Calculated properties

formula & system & theory & remark & result \\
\hline
Al in place of Si at the interface of SiO2 on Si(110), abrupt model & 1.59×10¹⁴ per cm² & HSE06 & an idealized interface; this method failed its lab check & energy change on moving the impurity from bulk silicon to the interface -0.66 eV \\
O as an interstitial at the interface of GaAs on Ge(001) & 1.55×10¹⁴ per cm² & HSE06 & a nearly equal site gives another shift & energy change on moving the impurity from bulk germanium to the interface -0.11 eV; interfacial segregation energy relative to bulk GaAs -0.55 eV; partitioning energy (bulk GaAs minus bulk Ge) 0.44 eV; shift in band alignment of GaAs with respect to germanium 0.08 eV \\
Sn in place of Ge or Si at the interface of Si0.75Ge0.25 on Si(110) & 1.19×10¹⁴ per cm² & HSE06 & the alloy is an ordered stand-in & energy change on moving the impurity from bulk silicon to the interface -0.02 eV; interfacial segregation energy relative to bulk Si0.75Ge0.25 -0.02 eV; partitioning energy (bulk Si0.75Ge0.25 minus bulk Si) 0.01 eV; shift in band alignment of Si0.75Ge0.25 with respect to silicon 0.00 eV \\
substitutional Ga on the Ge/Si site at the CoSi2(001)/Si0.5Ge0.5(001) interface & 0.81×10¹⁴ per cm² & r²SCAN & another sort of site lies lower; the contact is strongly strained; an idealized interface; this method failed its lab check & interfacial segregation energy relative to bulk Si0.5Ge0.5 -0.36 eV; interfacial segregation energy relative to bulk CoSi2 -0.62 eV \\
Mn incorporated on Ga or In sites at the In0.5Ga0.5P/GaAs(001) heterojunction interface & 1.56×10¹⁴ per cm² & HSE06 & - & interfacial segregation energy relative to bulk GaAs -0.20 eV; interfacial segregation energy relative to bulk In0.5Ga0.5P -0.11 eV; ΔE for solute transfer (bulk GaAs → bulk In0.5Ga0.5P) -0.10 eV \\
NiSi2(001) film on Si(001) substrate, La on the Ni site at the interface & 1.69×10¹⁴ per cm² & r²SCAN & another sort of site lies lower; a lone dopant may differ; an idealized interface; this method failed its lab check & interfacial segregation energy relative to bulk NiSi2 -3.32 eV \\
Si(001)/NiSi(001) heterointerface with Ga atoms occupying Si sites & 1.12×10¹⁴ per cm² & r²SCAN & the contact is strongly strained; an idealized interface; this method failed its lab check & energy change on moving the impurity from bulk silicon to the interface -1.00 eV; interfacial segregation energy relative to bulk NiSi -0.33 eV; partitioning energy (bulk NiSi minus bulk Si) -0.66 eV \\
GaP on Si(001) with Tl incorporated on Si sites at the interface & 1.69×10¹⁴ per cm² & r²SCAN & - & energy change on moving the impurity from bulk silicon to the interface -0.61 eV \\
substitutional N on the C site at the Ti3SiC2(0001)/4H-SiC(0001) interface & 3.05×10¹⁴ per cm² & HSE06 & the reference site may not be converged; an idealized interface; the same calculation in r2SCAN failed its lab check on Si and Ge & difference in dopant formation energy, interface minus bulk 4H-SiC -1.99 eV; interfacial segregation energy relative to bulk Ti3SiC2 -0.07 eV; partition energy, bulk Ti3SiC2 minus bulk 4H-SiC -1.92 eV \\
Al(001) contact on Si(001) with interfacial Si replaced by Sb & 0.42×10¹⁴ per cm² & r²SCAN & the contact is strongly strained; the reference site may not be converged; an idealized interface; this method failed its lab check & energy change on moving the impurity from bulk silicon to the interface -0.94 eV \\
substitutional As on the Ge/Si site at the PtSi(110)/Si0.5Ge0.5(111) interface & 0.63×10¹⁴ per cm² & r²SCAN & a nearly equal site gives another shift; the reference site may not be converged; an idealized interface; this method failed its lab check & interfacial segregation energy relative to bulk Si0.5Ge0.5 -0.66 eV; interfacial segregation energy relative to bulk PtSi -1.70 eV \\
In substituting for Si at the Si(111)/SiO2 interface (abrupt model) & 1.95×10¹⁴ per cm² & r²SCAN & an idealized interface; this method failed its lab check & energy change on moving the impurity from bulk silicon to the interface -0.43 eV \\
TiSi(101) film on Si(001) substrate, Zr on the Ti site at the interface & 1.69×10¹⁴ per cm² & HSE06 & an idealized interface; the same calculation in r2SCAN failed its lab check & interfacial segregation energy relative to bulk TiSi -0.04 eV; ΔΦ_Bn (doped − undoped) -0.01 eV \\
O as an interstitial at the interface of PtSi(110) on Si0.5Ge0.5(111) & 1.25×10¹⁴ per cm² & HSE06 & another sort of site lies lower; an idealized interface; the same calculation in r2SCAN failed its lab check & interfacial segregation energy relative to bulk Si0.5Ge0.5 -0.99 eV; interfacial segregation energy relative to bulk PtSi -3.34 eV; ΔE for solute transfer (bulk Si0.5Ge0.5 → bulk PtSi) 2.35 eV \\
substitutional Ga on the Ge/Si site at the PtSi(110)/Si0.5Ge0.5(111) interface & 1.25×10¹⁴ per cm² & r²SCAN & an idealized interface; this method failed its lab check & interfacial segregation energy relative to bulk Si0.5Ge0.5 -0.75 eV; interfacial segregation energy relative to bulk PtSi 0.09 eV; ΔE for solute transfer (bulk Si0.5Ge0.5 → bulk PtSi) -0.85 eV \\
B_Si substitutional impurity at the CoSi2(001)∥Si(001) interface, sevenfold-coordinated variant & 1.69×10¹⁴ per cm² & HSE06 & another sort of site lies lower; the contact is strongly strained; the reference site may not be converged; an idealized interface; the same calculation in r2SCAN failed its lab check & energy change on moving the impurity from bulk silicon to the interface -0.48 eV; interfacial segregation energy relative to bulk CoSi2 -1.21 eV; partitioning energy (bulk CoSi2 minus bulk Si) 0.74 eV \\
B_Ge or B_Si at the interface between Si and the Si0.75Ge0.25(001) substrate & 1.66×10¹⁴ per cm² & HSE06 & the alloy is an ordered stand-in & interfacial segregation energy relative to bulk Si0.75Ge0.25 -0.01 eV; energy change on moving the impurity from bulk silicon to the interface -0.11 eV; dopant energy in bulk Si relative to bulk Si0.75Ge0.25 0.10 eV \\
WSi2(110) film on Si(001) substrate, Sc on the W site at the interface & 0.56×10¹⁴ per cm² & r²SCAN & another sort of site lies lower; an idealized interface; this method failed its lab check & interfacial segregation energy relative to bulk WSi2 -0.62 eV; ΔΦ_Bn (doped − undoped) 0.05 eV \\
H_i at the Au(001)/GaAs(001) interface & 0.78×10¹⁴ per cm² & r²SCAN & an idealized interface; this method failed its lab check on Si and Ge & interfacial segregation energy relative to bulk GaAs -1.30 eV; energy change on moving the impurity from bulk gold to the interface -0.50 eV; ΔΦ_Bn (doped − undoped) -0.04 eV \\
Sn in place of Ge or Si at the interface of SiO2 on Si0.5Ge0.5(001) & 0.81×10¹⁴ per cm² & r²SCAN & an idealized interface; this method failed its lab check & interfacial segregation energy relative to bulk Si0.5Ge0.5 -0.10 eV; upward shift of the SiO2 band edges relative to those of Si0.5Ge0.5 caused by the dopant 0.01 eV \\
Si(110)/NiSi2(110) heterointerface with Se atoms occupying Si sites & 0.8×10¹⁴ per cm² & r²SCAN & an idealized interface; this method failed its lab check & energy change on moving the impurity from bulk silicon to the interface -1.11 eV; interfacial segregation energy relative to bulk NiSi2 -1.19 eV; ΔΦ_Bn (doped − undoped) -0.06 eV \\
C incorporated on Ge or Si sites at the SiO2/Si0.5Ge0.5(001) heterojunction interface & 0.81×10¹⁴ per cm² & r²SCAN & an idealized interface; this method failed its lab check & interfacial segregation energy relative to bulk Si0.5Ge0.5 -1.10 eV; upward shift of the SiO2 band edges relative to those of Si0.5Ge0.5 caused by the dopant -0.03 eV \\
Pt_Au at the Au(001)/GaAs(001) interface & 0.78×10¹⁴ per cm² & r²SCAN & an idealized interface; this method failed its lab check on Si and Ge & energy change on moving the impurity from bulk gold to the interface -0.37 eV; ΔΦ_Bn (doped − undoped) 0.00 eV \\
Ge incorporated on Al or Ga sites at the Al0.25Ga0.75As/GaAs(001) heterojunction interface & 0.78×10¹⁴ per cm² & r²SCAN & - & interfacial segregation energy relative to bulk GaAs 0.00 eV; interfacial segregation energy relative to bulk Al0.25Ga0.75As 0.00 eV \\
As-doped Ti5Si3(10-11)/Si(001) interface (As on Si site) & 0.56×10¹⁴ per cm² & r²SCAN & another sort of site lies lower; the contact is strongly strained; an idealized interface; this method failed its lab check & energy change on moving the impurity from bulk silicon to the interface -1.12 eV; interfacial segregation energy relative to bulk Ti5Si3 0.03 eV \\
GaAs/Ge(001) interface containing Li interstitials & 1.55×10¹⁴ per cm² & r²SCAN & - & energy change on moving the impurity from bulk germanium to the interface -0.11 eV; interfacial segregation energy relative to bulk GaAs -0.26 eV; partitioning energy (bulk GaAs minus bulk Ge) 0.15 eV \\
As-doped WSi2(110)/Si(001) interface (As on Si site) & 1.12×10¹⁴ per cm² & HSE06 & a nearly equal site gives another shift; the reference site may not be converged; an idealized interface; the same calculation in r2SCAN failed its lab check & energy change on moving the impurity from bulk silicon to the interface -0.85 eV; interfacial segregation energy relative to bulk WSi2 -1.42 eV; partitioning energy (bulk WSi2 minus bulk Si) 0.57 eV \\
Ga incorporated on Ge or Si sites at the SiO2/Si0.75Ge0.25(001) heterojunction interface & 1.66×10¹⁴ per cm² & HSE06 & a nearly equal site gives another shift; an idealized interface; this method failed its lab check & interfacial segregation energy relative to bulk Si0.75Ge0.25 -0.08 eV \\
Sb in place of Ge or Si at the interface of SiO2 on Si0.5Ge0.5(001) & 0.81×10¹⁴ per cm² & r²SCAN & a nearly equal site gives another shift; an idealized interface; this method failed its lab check & interfacial segregation energy relative to bulk Si0.5Ge0.5 0.11 eV \\
F interstitial at the C49-TiSi2(021)/Si(110) interface & 1.19×10¹⁴ per cm² & r²SCAN & another sort of site lies lower; the contact is strongly strained; an idealized interface; this method failed its lab check & energy change on moving the impurity from bulk silicon to the interface -2.42 eV; dopant energy at the interface minus that in bulk C49-TiSi2 -3.69 eV; energy of the impurity in bulk C49-TiSi2 with respect to bulk silicon 1.27 eV \\
O in place of As at the interface of Al0.5Ga0.5As on GaAs(001) & 1.56×10¹⁴ per cm² & r²SCAN & - & interfacial segregation energy relative to bulk GaAs -1.10 eV; interfacial segregation energy relative to bulk Al0.5Ga0.5As -0.01 eV; ΔE for solute transfer (bulk GaAs → bulk Al0.5Ga0.5As) -1.09 eV \\
Mg in place of Ge at the interface of GaAs on Ge(110) & 1.46×10¹⁴ per cm² & r²SCAN & - & energy change on moving the impurity from bulk germanium to the interface -0.39 eV \\